Calculated properties

ThFe2Si2 in I4/mmm by r²SCAN -> density of states within about 0.2 eV of the Fermi level 0.596 states/eV per atom
tetragonal ZnSr4 in I4/mmm, ε_biax = -1.2% in the (100) plane by PET-OMAD-S (machine-learned potential) -> energy relative to the unstrained cell 1.405 meV/atom, mean in-plane stress, positive in tension -0.461 GPa
C10H8BrN3O2 in P21/m, +1% biaxial strain in the (001) plane by r²SCAN (remark: doubtful: the k-points may have missed a band edge, or a crossing of bands) -> hole mass (harmonic mean over directions) 4.927 m_e
cubic RuTaLiSi in F-43m by DFT-LDA -> hole mass (harmonic mean over directions) 0.606 m_e, shear modulus (Hill average) 100.7 GPa, Young's modulus (Hill average) 260.5 GPa, elastic constant C11 290.4 GPa, elastic constant C12 169.3 GPa